Simulation summary

| formula | symmetry | case | functional | remark | result |
|---|---|---|---|---|---|
| diamond cubic Si | Fd-3m | interstitial Si, charge -1, spin 1/2, about C2v symmetry, nucleus: Si with 4 Si at 2.35 to 2.36 Å, 5.99 Å from the atom with the most spin, mean of 4 alike | PBEsol on HSE06 geometries | probably depends on the cell's size; sensitive to the k-mesh | net unpaired spin inside the atomic Voronoi polyhedron 0.002 electrons |
| low-density a-InGaZnO4 (ρ = 5.53 g/cm³) | - | In atom (bonded to 6 O; 2.69 Å from the defect) at interstitial H (charge -1; as a hydroxyl; nearest metals In at 2.5 Å, In at 2.7 Å, Zn at 2.7 Å, In at 2.7 Å and In at 2.9 Å) | LAK on r2SCAN geometries | such values missed their lab check, which had only other elements; a learned potential made the glass; metals trap two of the electrons, and in HSE06 such forms are almost never as stable as charge +1; includes a lasting rearrangement of the glass | ¹¹⁵In NMR quadrupolar coupling parameter C_Q 148 MHz |
| OH-terminated amorphous Al2O3 (7.2 OH nm⁻²) | - | reaction Mo(cht)(CO)3 → Mo(cht)(CO)2* + CO (Mo(cht)(CO)3 = tricarbonyl(cycloheptatriene)molybdenum) at a full inhibitor layer of acetylacetone (enol) (bound by Hacac + OH* → C5H7O2* + H2O; 3.6 per nm²), less one molecule per cell,, 1.11 nm² supercell | rev-vdW-DF2//r2SCAN+rVV10 | not checked against measurements; a lower path may exist; an unconfirmed saddle; one patch of a glass that a learned potential made; the slab has a lower form | transition-state energy relative to the separated reactants 2.39 eV; activation barrier from the adsorbed state 3.01 eV; TS energy on the inhibited surface relative to that on the uninhibited surface, each at its best site 1.96 eV |
| bare (0001) face of ruthenium | - | reaction RuO4 → RuO3* + O* at a full inhibitor layer of pivalic acid (bound by tBuCOOH → C5H9O2* + ½ H2; 3.8 per nm²), A = 1.57 nm², P = 10 Pa | transition-state theory on optB88-vdW//r2SCAN+rVV10 | not checked against measurements; from a constrained structure, not a true saddle; its electronic state is in doubt; the inhibitors move aside, over an unknown barrier; with estimated vibrations | log10 of net reaction events per site per second at 150 °C, disregarding competing reactions 4.3; log10 of net reaction events per site per second at 250 °C, disregarding competing reactions 4.3; log10 of net reaction events per site per second at 350 °C, disregarding competing reactions 4.2 |
| gas-phase reaction MoClBr2⁻ → MoClBr⁻ + Br | - | - | ωB97M-V//ωB97X-D3(BJ) | not checked against measurements | reaction energy for dissociation at 0 K 3.43 eV |
| methylated amorphous SiO2 with 2.8 Si-CH3/nm² and 1.4 OH/nm² (model of SiOCH) | - | reaction [C2H3O2]* + Ru(dmbd)(CO)3 → [C2H3O2]Ru(dmbd)(CO)2* + CO (Ru(dmbd)(CO)3 = tricarbonyl(2,3-dimethylbutadiene)ruthenium) at a full inhibitor layer of acetic acid (bound by AcOH + OH* → C2H3O2* + H2O; 0.7 per nm²), 1.45 nm² supercell | ωB97M-V//r2SCAN+rVV10 | not checked against measurements; one patch of a glass that a learned potential made; the slab may have a lower form | ΔE, separated reactants → adsorbed products 0.89 eV; overall reaction energy, separated reactants to separated products 0.75 eV |
| adsorbed Al(CH3)2Br on Mo(111) | - | - | rev-vdW-DF2 | - | adsorption-induced change in zero-point energy -0.02 eV; total net Bader charge summed over the adsorbate atoms -0.34 e; Δφ on adsorption at 1.2 nm² per adsorbate -0.22 eV; highest adsorbate normal-mode frequency (harmonic approximation) 2985 cm⁻¹ |
| monoclinic hafnium oxide | P21/c | nitrogen incorporated on the oxygen sublattice, 3-fold Hf-coordinated O site, mean distance 2.08 Å, total magnetic moment 1 μB for q = +4 and 0 μB for q = +3, metastable configuration for q = +3 | HISS | it has rearranged away from the named sites; one charge is never the lowest (negative U); other motions may carry the capture; such barriers missed their lab check, and real ones can be far lower | Marcus barrier for electron capture in charge state +4 0.77 eV |
| Hf2Si2O5N2 with an amorphous structure | - | reaction Hf-O + HF → Hf-F + H-O of one molecule with one Hf-O bond, at one 2.23 Å bond picked as typical, with the attacked Hf bonded to 3 O and 2 N, and the leaving O to 1 Si and 2 Hf at angles of 117° and 129° to the bond, in the product | r2SCAN+rVV10 | a learned potential made the glass; other bonds change too; the molecule falls apart with no barrier | QTAIM charge of the attacked Hf center 2.43 e; Bader charge of the leaving oxygen -1.48 e; Bader charge of the molecule-derived F -0.79 e; q_Bader(transferred H) 0.65 e |
| alpha-gallium oxide | - | hydrogen interstitial defect, Δμ_i = 0 for all elements, relative to the elemental phases | rev-vdW-DF2 with HSE06 band edges | not checked against measurements | energy of defect formation with the Fermi level at the gap centre -0.15 eV; q minimizing the formation energy E_f(q) at E_F = E_g/2 above the VBM 1 e |
| monoclinic ZrO2 | P21/c | C on O's site, charge +2, spin 1, on the O site with 3 Zr at a mean 2.09 Å, about C1 symmetry, nucleus: O with 4 Zr at 2.15 to 2.28 Å, 2.67 Å from the atom with the most spin | PBEsol on HSE06 geometries | this charge is never the stable one; the ground state is unsure | isotropic part of the ¹⁷O hyperfine tensor -5.61 MHz; oxygen-17 anisotropic hyperfine constant b, defined by A∥ = a + 2b -2.38 MHz; ¹⁷O quadrupole coupling constant -0.51 MHz; net unpaired spin inside the atomic Voronoi polyhedron 0.043 electrons |
| the reaction CH3C(O)N* + O* → CH2C(O)N* + OH* on Cu(111) | - | - | harmonic transition-state theory on rev-vdW-DF2 | this method missed its lab check on barriers | log10(k_f/s⁻¹) at 200 °C, per site at unit coverages 1.7; log10(k_f/s⁻¹) at 300 °C, per site at unit coverages 3.5; log10(k_f/s⁻¹) at 400 °C, per site at unit coverages 4.8; log10 of the reverse rate coefficient in s⁻¹ per surface site at 300 °C, for unit coverages of the reacting species 10.2 |
| adsorbed CN on Rh(211) | - | - | optB88-vdW//rev-vdW-DF2 | the same calculation in rev-vdW-DF2 missed its lab check | E_f [CH4(g)/NH3(g)/H2(g) reference] 1.23 eV |
| clean Si(001)-(2×1) with its surface layer replaced by As | - | reaction 2 As (top layer) → As2(g) + a dimer vacancy (desorption of a group V dimer) at the two atoms of one dimer (bare As and bare As), 2.36 nm² surface cell | rev-vdW-DF2//r2SCAN+rVV10 | not checked against measurements; for the first to leave a perfect terrace; its electronic state is in doubt; no saddle was found | activation barrier 6.16 eV |
| a-In–Ga–Zn–O with cation ratio In:Ga:Zn = 4:1:1 | - | O atom (bonded to 3 In; 3.53 Å from the defect) at an O vacancy (charge +2; the missing O was bonded to 3 In and 1 Ga; nearest metals Ga at 2.1 Å, In at 2.5 Å, In at 2.5 Å, In at 2.6 Å and Zn at 2.8 Å) | r2SCAN | such values missed their lab check; a learned potential made the glass | ¹⁷O QCC (C_Q) 3.04 MHz; quadrupolar asymmetry parameter η_Q 0.56 |
| loss of one H atom from adsorbed CH2NH2 to the surface, forming CHNH2* and H*, on Al-terminated RuAl(100) | - | - | optB88-vdW//rev-vdW-DF2 | not checked against measurements | reaction energy E_rxn, non-interacting separate adsorbates 1.13 eV |